Q: What does transition-state theory on HSE06-D3(BJ)//r2SCAN+rVV10 give for (2,4-dimethylpentadienyl)(ethylcyclopentadienyl)ruthenium adsorbed on a full inhibitor layer of (dimethylamino)trimethylsilane (bound by SiMe3(NMe2) + H* → SiC3H9* + C2H7N; 0.7 per nm²) on methylated amorphous SiO₂ with 2.8 Si-CH₃/nm² and 1.4 OH/nm² (model of SiOCH) (1.45 nm² supercell, gas pressure 10 Pa) (remark: not checked against measurements; one patch of a glass that a learned potential made; the slab may have a lower form; with estimated vibrations)?
A: The base-10 logarithm of the equilibrium fractional coverage of the intact adsorbate at 250 °C, without reactions is -8.4.

Q: What does transition-state theory on optB88-vdW//r2SCAN+rVV10 give for WCl5 adsorbed on a full inhibitor layer of acetic acid (bound by AcOH → C2H3O2* + ½ H2; 7.4 per nm²), less one molecule per cell, on W (110), bare (1.48 nm² supercell, gas pressure 10 Pa) (remark: not checked against measurements; each molecule is taken to wait as the bound ion; the adsorbed precursor is ionized, so this holds only at about one per cell; with estimated vibrations)?
A: The base-10 logarithm of the equilibrium fractional coverage of the intact adsorbate at 400 °C, without reactions is -3.3.